Simulation summary

* Cs3NiCl5 (Cmcm): r²SCAN+U density 3.68 g/cm³, energy above competing phases 49 meV/atom
* MnZnAs (P4/nmm): r²SCAN density 6.70 g/cm³, cohesive energy 2.65 eV/atom, states at Fermi level 0.35 per eV per atom
* LaRhAl4Si2 (P4/mmm): PBE density 4.59 g/cm³, energy above competing phases -47 meV/atom, cohesive energy 4.73 eV/atom, states at Fermi level 0.36 per eV per atom
* Rb2CuCl4 (P21/c): r²SCAN+rVV10 density 3.05 g/cm³, energy above competing phases 51 meV/atom, cohesive energy 3.22 eV/atom
* CeCoIn5 (P4/mmm): PBE density 7.87 g/cm³, energy above competing phases -6 meV/atom, cohesive energy 3.25 eV/atom, states at Fermi level 0.98 per eV per atom
* Cu(OH)F (P21): r²SCAN+rVV10 density 4.62 g/cm³, cohesive energy 3.86 eV/atom
* NiAs-type CuSn (P63/mmc): r²SCAN+rVV10 density 8.26 g/cm³, energy above competing phases -10 meV/atom, cohesive energy 3.82 eV/atom, states at Fermi level 0.31 per eV per atom
* ClF (P21/c): r²SCAN+rVV10 density 2.55 g/cm³, energy above competing phases 65 meV/atom, cohesive energy 1.59 eV/atom